DFT results

tetragonal InGaTeO$_6$ [P4$_2$nm] by G₀W₀@r2SCAN, before the exciton → calculated band gap by G0W0, before the exciton 3.27 eV